Calculated properties

DD-r2SCAN gives a vacancy of La next to a vacancy of O in hexagonal La2O3 (P-3m1) (in its lowest form at each charge) (remark: the pair may not be bound; not checked against measurements) a relaxation volume (charge -3, Fermi level at the valence band top) of 16.2 Å³, a relaxation volume (charge -3, Fermi level at the conduction band bottom) of 14.8 Å³, a slope of the formation energy with tensile biaxial strain in the (001) plane (charge -3, Fermi level at the valence band top) of -216 meV/%, a slope of the formation energy with tensile strain under uniaxial stress along [100] (charge -3, Fermi level at the valence band top, minimum over orientations) of -70 meV/% and a slope of the formation energy with tensile strain under uniaxial stress along [100] (charge -3, Fermi level at the valence band top, maximum over orientations) of -23 meV/%. B3LYP-D4/C-PCM predicts that the first intermediate in Sn–O bond rupture by aqueous HF2⁻ attack on a Sn(OH)3–OSn(OH)3 cluster representing SnO2 (3 further explicit waters, etchant at 1 mol/L, a path on which the metal first binds the new group; at this point: with the bond whole and a new group other than water on the metal) has a Sn-O distance (bond to the leaving group) of 2.081 Å, a Sn-F distance (new bond) of 2.015 Å and an angle between the new bond and the bond to the leaving group of 86 degrees. ωB97X-D3(BJ) predicts that the gas-phase ligand exchange TiI4 + Al(CH3)3 → Ti(CH3)I3 + Al(CH3)2I has a Ti-I distance (reacting bond in the first reactant) of 2.49 Å, a Ti-I Mayer bond order (reacting bond in the first reactant) of 1.33, a Hirshfeld charge on the Ti in the first reactant of 0.17 e, a Al-C distance (reacting bond in the second reactant) of 1.96 Å, a Al-C Mayer bond order (reacting bond in the second reactant) of 1.05 and a Hirshfeld charge on the Al in the second reactant of 0.59 e. RPBE//rev-vdW-DF2 gives the dissociation of adsorbed SiBr(CH3)3 into adsorbed Si(CH3)3 and Br on Mo(110) (remark: the reactant is unbound in this method, so this means little) an activation barrier from the adsorbed reactant of 0.42 eV. DFT-PBEsol predicts that Ir (fcc) Σ=3 asymmetric tilt boundary, GB planes (331)/(5 5 11), rotation axis [1-10] (remark: not checked against measurements) has a work of separation of 5.54 J/m². LAK on r2SCAN geometries predicts that an In atom (bonded to 6 O; 2.63 Å from the defect) at interstitial H (charge +1; as a hydroxyl; nearest metals Zn at 2.5 Å, Zn at 2.5 Å, Zn at 2.5 Å, In at 2.6 Å and Zn at 3.1 Å) in amorphous In-Ga-Zn-O (In:Ga:Zn = 1:3:6) (remark: such values missed their lab check, which had only other elements; a learned potential made the glass) has a quadrupole coupling C_Q of ¹¹⁵In of -184 MHz. DFT-HSE06 predicts that the Rh interstitial in Si (charge 0, spin 1/2, about C2v symmetry, nucleus: Si with 4 Si at 2.35 to 2.36 Å, 4.53 Å from the atom with the most spin, mean of 4 alike) (remark: sensitive to the k-mesh; the isotropic part lacks core polarization) has an isotropic ²⁹Si hyperfine coupling a of -15.0 MHz and an axial ²⁹Si hyperfine coupling b (A∥ = a + 2b) of -2.13 MHz. DFT-r2SCAN predicts that an In atom (neighbours O at 2.04, 2.11, 2.16 and 2.29 Å; nearest metal Zn at 2.83 Å; 2.13 Å from the defect) with the most spin in its sphere at an O vacancy (charge +1; the missing O was bonded to 4 In; nearest metals In at 1.9 Å, In at 2.1 Å, In at 2.5 Å, Zn at 2.9 Å and In at 2.9 Å) in amorphous In-Zn-O with In:Zn = 1:2 (remark: a learned potential made the glass; it may ionize in a larger cell; this form is never the stable one in HSE06) has a net s spin on the atom (in its PAW sphere) of 0.061 electrons, a net p spin on the atom (in its PAW sphere) of 0.050 electrons and a net d spin on the atom (in its PAW sphere) of 0.008 electrons. DFT-r2SCAN gives an O atom (bonded to 1 In, 1 Ga and 1 Zn; 2.93 Å from the defect) at interstitial H (charge +1; as a hydroxyl; nearest metals Ga at 2.5 Å, Ga at 2.5 Å, In at 2.7 Å, In at 2.7 Å and In at 3.0 Å) in amorphous InGaZnO4 (cooled at 3 K/ps) (remark: not checked against measurements; a learned potential made the glass; without the cell's charged background, about 0.2 eV higher per unit of positive charge; with the core hole its sign may differ) an initial-state O 1s binding-energy shift (relative to its element's mean in the defect-free film) of 0.12 eV and an initial-state O 1s binding-energy shift (relative to the same atom without the defect) of 0.18 eV. DD-RSH-CAM gives interstitial N in 2H-WSe2 (P63/mmc) a distance from the N atom to its nearest neighbour, Se (charge +1) of 1.84 Å, a distance from the N atom to its nearest neighbour, Se (charge 0) of 1.84 Å and a distance from the N atom to its nearest neighbour, Se (charge -1) of 1.86 Å. RPBE gives Co substituting for Ni in CsCl-type NiAl (remark: not checked against measurements) an isotropic principal value of the elastic dipole (positive if it expands the crystal) of -0.9 eV. r2SCAN-D4//ωB97X-D3(BJ) predicts that gaseous Sc(OMe) (name: methoxoscandium) (remark: not checked against measurements) has an adiabatic ionization energy of 5.88 eV, a vertical electron affinity of 0.39 eV, an adiabatic electron affinity of 0.50 eV and an anion vertical detachment energy of 0.62 eV.